Calculated properties

formula & symmetry & method & Fermi-level DOS including spin-orbit effects [per eV per atom] \\
\hline
BaCuThS4 & P21/m & r2SCAN & 0.10 \\